Computed values

Q: What does r2SCAN+U+rVV10 fit to orders give for NiInCl3 (space group I4/mcm) (transition: Néel)?
A: The Weiss constant from a fit to ordered spin states is -623 K, the magnon bandwidth W from a fit to the energies of magnetic configurations is 135 meV and the spin-wave velocity vsw from exchange constants fitted to different magnetic orders is 57.2 km s⁻¹.

Task: estimate the r2SCAN+U fit to orders result for CrO (space group P42/mmc) (transition: Néel).
Answer: Weiss constant from a fit to ordered spin states -1276 K

Q: What does r2SCAN+U fit to orders give for NiMnF4 (space group P2/c) (transition: Curie)?
A: The Weiss constant from a fit to ordered spin states is -69 K, the magnon bandwidth W from a fit to the energies of magnetic configurations is 26 meV and the magnon stiffness by total-energy mapping analysis is 75 meV Å².

Task: estimate the r2SCAN+U fit to orders result for Cs2MnBrCl4 (space group P4/mmm, no. 123) (transition: Néel).
Answer: Weiss constant from a fit to ordered spin states -215 K, magnon bandwidth W from a fit to the energies of magnetic configurations 28 meV and spin-wave velocity vsw from exchange constants fitted to different magnetic orders 22.4 km s⁻¹

Q: What does r2SCAN+U fit to orders give for Ni2PtO4 (space group Cmmm, no. 65) (transition: Néel)?
A: The Weiss constant from a fit to ordered spin states is -342 K, the magnon bandwidth W from a fit to the energies of magnetic configurations is 91 meV and the spin-wave velocity vsw from exchange constants fitted to different magnetic orders is 32.9 km s⁻¹.

Q: What does r2SCAN fit to orders give for Ba2Mn3AsP3 (space group Imm2) (transition: Néel)?
A: The Weiss constant from a fit to ordered spin states is -2545 K and the magnon bandwidth W from a fit to the energies of magnetic configurations is 206 meV.

Q: What does r2SCAN+U fit to orders give for Cs2Co2O5 (space group P63, no. 173) (transition: Curie)?
A: The Weiss constant from a fit to ordered spin states is -2095 K and the magnon bandwidth W from a fit to the energies of magnetic configurations is 197 meV.

Task: estimate the r2SCAN+U fit to orders result for MnOF (space group P41212, no. 92) (transition: Curie).
Answer: Weiss constant from a fit to ordered spin states 182 K, magnon bandwidth W from a fit to the energies of magnetic configurations 36 meV and magnon stiffness by total-energy mapping analysis 43 meV Å²

Task: estimate the r2SCAN+U fit to orders result for Cs3Cr2Cl9 (space group R3m, no. 160) (transition: Néel).
Answer: Weiss constant from a fit to ordered spin states 0.0 K

Task: estimate the r2SCAN+U+rVV10 fit to orders result for Tl3CrCl5 (space group C2/c, no. 15) (transition: Néel).
Answer: Weiss constant from a fit to ordered spin states -21 K, magnon bandwidth W from a fit to the energies of magnetic configurations 3 meV and spin-wave velocity vsw from exchange constants fitted to different magnetic orders 1.5 km s⁻¹

Q: What does r2SCAN+U fit to orders give for eskolaite (Cr2O3) (transition: Néel)?
A: The Weiss constant from a fit to ordered spin states is -163 K, the magnon bandwidth W from a fit to the energies of magnetic configurations is 59 meV and the spin-wave velocity vsw from exchange constants fitted to different magnetic orders is 11.8 km s⁻¹.
Experiment gives it a Curie-Weiss temperature of -485 K (Al2O3 type).

Q: What does r2SCAN+rVV10 fit to orders give for spinel CoCr2O4 (space group Fd-3m) (transition: Curie)?
A: The Weiss constant from a fit to ordered spin states is -497 K.
Experimentally, CoCr2O4 (Fd-3m) has a Curie-Weiss temperature of -650 K (spinel).